Formula & Space group & System & Method & Remark & Result & observed \\
\hline
GaHBr & C2/m, #12 & - & hybrid DFT (HSE06) & - & calculated lowest direct band-gap energy E$_{dir}$ 2.864 eV & - \\
AlGa$_{5}$Sb$_{5}$As & P3m1, #156 & - & hybrid DFT (HSE06) & - & calculated lowest direct band-gap energy E$_{dir}$ 0.531 eV; reciprocal of the direction-averaged inverse hole effective mass 0.129 m₀ & - \\
Pd$_{3}$CaB & P4mm, #99 & +4.5% shear strain between [001] and [110] & DFT (r2SCAN) & - & near-Fermi-level density of states (DOS, window half-width ≈ 0.2 eV) 0.345 states/eV per atom; elastic strain energy 1.305 meV atom⁻¹; σ$_{shear}$ 0.583 GPa & - \\
Au5Cu3 & P4/mmm & - & DFT (PBEsol) & - & cell volume per atom 14.9 A^3/atom & - \\
AlHg$_{2}$AgSe$_{4}$ & I$\bar{4}$2m, #121 & - & SOGGA & doubtful: the gap is so narrow that the bands may be crossed or inverted & calculated lowest direct band-gap energy E$_{dir}$ 0.029 eV & - \\
ordered Hf$_{0.5}$Ti$_{0.5}$S$_{2}$ & P$\bar{3}$m1, #164 & +2.4% biaxial strain in the (0001) plane & rev-vdW-DF2 & - & cell volume per atom 21.4 A^3/atom & - \\
Y2Na2S2TeSe & Amm2 & - & DFT (r2SCAN) & - & reciprocal of the direction-averaged inverse hole effective mass 0.394 m₀; max. Γ phonon freq. (computed cell) 301.6 cm^-1; energy of mixing ΔE$_{mix}$ (reference states: YNaSSe and YNaSTe, both in space group Cmmm) 3.034 meV atom⁻¹ & - \\
Cs2SrZn2Se3S & Cm & - & hybrid DFT (HSE06) & without LO-TO splitting & ω$_{max}$(Γ) 249 cm^-1 & - \\
α-rhombohedral B & - & +2.4% biaxial strain in the (0001) plane & r2SCAN+D4 & - & minimum optical phonon frequency ω$_{min}$ at the Γ point (imaginary modes negative) 484.4 cm^-1; mean electronic dielectric constant ε$_{∞}$ 8.973; orientationally averaged refractive index in the long-wavelength limit 2.996; optical anisotropy Δn (n$_{e}$ − n$_{o}$) -0.440 & unstrained B (beta-rhombohedral, R-3m): electronic permittivity = 8.4 (polycrystal, short-wavelength side of the 21 um absorption band); unstrained B (β-B, R-3m): refractive index = 3.2 (at 1000 nm) \\
HgInSbS & Cm & - & PET-OMAD-S+D3(BJ) (machine-learned potential) & - & cell volume per atom 29.1 A^3/atom & - \\
SnSrSe$_{2}$ & R$\bar{3}$m, #166 & - & DFT (PBEsol) & - & bulk modulus K 50 GPa & - \\
TiMgN$_{2}$ & Pmmn, #59 & - & PET-OMAD-S (machine-learned potential) & - & cell volume per atom 11.8 A^3/atom & - \\
MgPd$_{2}$Sc$_{3}$ & P4/mmm, #123 & on the lattice of Sc3Pd2Zn & DFT (r2SCAN) & - & average nearest-neighbour interatomic distance 2.827 angstrom; mean Mg-site bond distance (CN = 14) 3.128 angstrom & - \\
ordered ZnSnSb$_{0.5}$P$_{1.5}$ & C2, #5 & - & DFT (LDA) & - & enthalpy of formation -0.12 eV per atom & - \\
V2Se & P4/nmm & - & optB88-vdW & - & near-Fermi-level density of states (DOS, window half-width ≈ 0.4 eV) 0.807 states/eV per atom & - \\
D0a Cu$_{3}$Ti & - & - & EAM (force field) & without LO-TO splitting & ω$_{max}$(Γ) 285 cm^-1 & - \\
chalcopyrite LiGaTe2 & I-42d & - & DFT (LDA) & - & cell volume per atom 28.1 A^3/atom & - \\
BiBa & P$\bar{6}$m2, #187 & - & DFT (PBEsol) & - & minimum optical phonon frequency ω$_{min}$ at the Γ point (imaginary modes negative) 55.93 cm^-1 & - \\
MgYSn2 & P4/mmm & +0.75% shear strain between [001] and [110] & SCAN & - & near-Fermi-level density of states (DOS, window half-width ≈ 0.2 eV) 0.436 states/eV per atom; ⟨v$_{F}$⟩ 7.556 10⁵ m/s; elastic strain energy 0.137 meV atom⁻¹; σ$_{shear}$ 0.235 GPa & - \\
SnMgCuAgTe$_{4}$ & I$\bar{4}$, #82 & - & MACE-MPA-0 (machine-learned potential) & - & minimum optical phonon frequency ω$_{min}$ at the Γ point (imaginary modes negative) 38.62 cm^-1 & - \\
AlGa$_{2}$LaSb$_{4}$ & C2/m, #12 & - & DFT (LDA) & - & near-Fermi-level density of states (DOS, window half-width ≈ 0.2 eV) 0.487 states/eV per atom & - \\
Zr2SSe2Te & P3m1 & - & r2SCAN+D3(BJ) & - & enthalpy of formation -1.52 eV per atom & - \\
Sb$_{3}$AlAs$_{4}$ & P3m1, #156 & - & mTASK & doubtful: the result may owe much to the strain of another method's geometry & calculated electronic band gap 0.00 eV & - \\
WCu$_{2}$Br$_{6}$ & R$\bar{3}$, #148 & - & rVV10+SOC & doubtful: a missing or small moment may come from starting with too little spin, or none & near-Fermi-level density of states (DOS, window half-width ≈ 0.2 eV) 0.831 states/eV per atom; maximum spin magnetic moment on a single atom 0.000 Bohr magnetons & - \\